Simulation summary

[binary-encounter-Bethe (BEB) theory on Hartree-Fock orbitals with an ωB97M-V threshold] gaseous GeH2(tBu), name: (tert-butyl)dihydridogermanium (remark: not checked against measurements): electron collisional ionisation rate coefficient in a Maxwellian plasma with kT_e = 2 eV = 5.7e-16 m³/s, electron collisional ionisation rate coefficient in a Maxwellian plasma with kT_e = 3 eV = 3.7e-15 m³/s, electron collisional ionisation rate coefficient in a Maxwellian plasma with kT_e = 5 eV = 2.2e-14 m³/s, electron collisional ionisation rate coefficient in a Maxwellian plasma with kT_e = 10 eV = 1.1e-13 m³/s
[binary-encounter-Bethe (BEB) theory on Hartree-Fock orbitals with an ωB97M-V threshold] gaseous BMe(NMe2)2, name: bis(dimethylamino)(methyl)borane (remark: not checked against measurements): electron collisional ionisation rate coefficient in a Maxwellian plasma with kT_e = 2 eV = 6.2e-16 m³/s, electron collisional ionisation rate coefficient in a Maxwellian plasma with kT_e = 3 eV = 4.1e-15 m³/s, electron collisional ionisation rate coefficient in a Maxwellian plasma with kT_e = 5 eV = 2.5e-14 m³/s, electron collisional ionisation rate coefficient in a Maxwellian plasma with kT_e = 10 eV = 1.3e-13 m³/s
[binary-encounter-Bethe (BEB) theory on Hartree-Fock orbitals with an ωB97M-V threshold] gaseous TaClBr3, name: tribromochlorotantalum (remark: not checked against measurements; Hartree-Fock's electronic state may differ from DFT's): electron collisional ionisation rate coefficient in a Maxwellian plasma with kT_e = 2 eV = 5.6e-16 m³/s, electron collisional ionisation rate coefficient in a Maxwellian plasma with kT_e = 3 eV = 4.2e-15 m³/s, electron collisional ionisation rate coefficient in a Maxwellian plasma with kT_e = 5 eV = 2.7e-14 m³/s, electron collisional ionisation rate coefficient in a Maxwellian plasma with kT_e = 10 eV = 1.4e-13 m³/s
[binary-encounter-Bethe (BEB) theory on Hartree-Fock orbitals with an ωB97M-V threshold] gaseous Si(O)H(OH), name: hydrido(hydroxo)oxosilicon (remark: not checked against measurements): electron collisional ionisation rate coefficient in a Maxwellian plasma with kT_e = 2 eV = 1e-16 m³/s, electron collisional ionisation rate coefficient in a Maxwellian plasma with kT_e = 3 eV = 9.3e-16 m³/s, electron collisional ionisation rate coefficient in a Maxwellian plasma with kT_e = 5 eV = 6.8e-15 m³/s, electron collisional ionisation rate coefficient in a Maxwellian plasma with kT_e = 10 eV = 3.8e-14 m³/s
[binary-encounter-Bethe (BEB) theory on Hartree-Fock orbitals with an ωB97M-V threshold] gaseous Mo(EtCp)2H2, name: bis(ethylcyclopentadienyl)dihydridomolybdenum (remark: not checked against measurements; Hartree-Fock's electronic state may differ from DFT's): electron collisional ionisation rate coefficient in a Maxwellian plasma with kT_e = 2 eV = 2.3e-15 m³/s, electron collisional ionisation rate coefficient in a Maxwellian plasma with kT_e = 3 eV = 1.3e-14 m³/s, electron collisional ionisation rate coefficient in a Maxwellian plasma with kT_e = 5 eV = 6.4e-14 m³/s, electron collisional ionisation rate coefficient in a Maxwellian plasma with kT_e = 10 eV = 2.9e-13 m³/s
[binary-encounter-Bethe (BEB) theory on Hartree-Fock orbitals with an ωB97M-V threshold] gaseous OsOF, name: fluorooxoosmium (remark: not checked against measurements; its ionization threshold is unsure; Hartree-Fock's electronic state may differ from DFT's): electron collisional ionisation rate coefficient in a Maxwellian plasma with kT_e = 2 eV = 1.4e-16 m³/s, electron collisional ionisation rate coefficient in a Maxwellian plasma with kT_e = 3 eV = 1.2e-15 m³/s, electron collisional ionisation rate coefficient in a Maxwellian plasma with kT_e = 5 eV = 7.9e-15 m³/s, electron collisional ionisation rate coefficient in a Maxwellian plasma with kT_e = 10 eV = 4.3e-14 m³/s
[binary-encounter-Bethe (BEB) theory on Hartree-Fock orbitals with an ωB97M-V threshold] gaseous Nb(OEt)3, name: triethoxoniobium (remark: not checked against measurements; Hartree-Fock's electronic state may differ from DFT's): electron collisional ionisation rate coefficient in a Maxwellian plasma with kT_e = 2 eV = 2.3e-15 m³/s, electron collisional ionisation rate coefficient in a Maxwellian plasma with kT_e = 3 eV = 9.6e-15 m³/s, electron collisional ionisation rate coefficient in a Maxwellian plasma with kT_e = 5 eV = 4.2e-14 m³/s, electron collisional ionisation rate coefficient in a Maxwellian plasma with kT_e = 10 eV = 1.8e-13 m³/s
[binary-encounter-Bethe (BEB) theory on Hartree-Fock orbitals with an ωB97M-V threshold] gaseous RhCp(C4H6), name: (butadiene)(cyclopentadienyl)rhodium (remark: not checked against measurements; Hartree-Fock's electronic state may differ from DFT's): electron collisional ionisation rate coefficient in a Maxwellian plasma with kT_e = 2 eV = 1.3e-15 m³/s, electron collisional ionisation rate coefficient in a Maxwellian plasma with kT_e = 3 eV = 7.5e-15 m³/s, electron collisional ionisation rate coefficient in a Maxwellian plasma with kT_e = 5 eV = 4e-14 m³/s, electron collisional ionisation rate coefficient in a Maxwellian plasma with kT_e = 10 eV = 1.9e-13 m³/s